Calculated properties

According to HSE06 on r2SCAN geometries, an O atom (bonded to 5 In; to 4 In without the defect; 3.86 Å from the defect) at interstitial H (charge +1; as a hydroxyl; nearest metals Ga at 2.4 Å, In at 2.6 Å, In at 2.9 Å, In at 3.1 Å and In at 3.3 Å) in amorphous In-Ga-Zn oxide (In:Ga:Zn = 10:1:1) (remark: such values missed their lab check; a learned potential made the glass; includes a lasting rearrangement of the glass; the sign means little, as η is near 1) has a ¹⁷O C_Q of -1.47 MHz. At the HSE06 on r2SCAN geometries level, an O atom (bonded to 2 In and 1 Ga at 1.83 to 2.14 Å) in amorphous InGaZnO4 cooled from the melt at 3 K/ps (pristine structure from quench run 2) (remark: such values missed their lab check; a learned potential made the glass) shows a ¹⁷O C_Q of 5.89 MHz. According to LAK on r2SCAN geometries, an O atom (bonded to 4 Zn at 1.94 to 1.98 Å) in amorphous In-Zn oxide (In:Zn = 1:3) (defect-free, quenched sample 1) (remark: such values missed their lab check; a learned potential made the glass) has a ¹⁷O C_Q of 2.89 MHz. At the HSE06 on r2SCAN geometries level, an O atom (bonded to 1 In and 2 Ga; 3.93 Å from the defect) at an O vacancy (charge 0; the missing O was bonded to 1 In, 1 Ga and 1 Zn; nearest metals Ga at 1.5 Å, In at 1.9 Å, Zn at 2.5 Å, Ga at 3.4 Å and Zn at 3.5 Å) in amorphous oxide with a metal composition of In:Ga:Zn = 2:1:1 (remark: such values missed their lab check; a learned potential made the glass) shows a ¹⁷O C_Q of 5.34 MHz.